Computed values

- beta′-Mg<sub>9</sub>Si<sub>5</sub>, Ga atom occupying a Si lattice site (site 2 of 3), 1 out of 10: PBEsol density of states within about 0.4 eV of the Fermi energy 0.215 states/eV per atom
- Pt2Ag (space group P3), neutral Pt-on-Ag antisite (next to 3 Ag and 9 Pt), 36-atom cell: PBEsol density of states within about 0.4 eV of the Fermi energy 0.930 states/eV per atom
- titanium rhodium boride (Ti<sub>2</sub>Rh<sub>6</sub>B) (space group Fm-3m, No. 225), neutral O at an interstitial site, supercell of 36 atoms: optPBE-vdW density of states within about 0.4 eV of the Fermi energy 0.598 states/eV per atom
- La7Ni16 (space group Fmm2), Pd substituting for Ni (6-fold site), 1 in 32: r²SCAN density of states within about 0.4 eV of the Fermi energy 0.620 states/eV per atom